{"compound": "ZnK2MgH2F4", "space_group": "I4/mmm, no. 139", "method": "RPA@r2SCAN", "remark": "doubtful: the cell and its end members may not have kept one structure", "energy of mixing from MgK2ZnF6 and MgK2ZnH6 in the Fm-3m structure [meV/atom]": -31.49}